Task: estimate the r²SCAN result for Mg3WPt12 (P4/mmm).
Answer: volume per atom 15.2 A^3/atom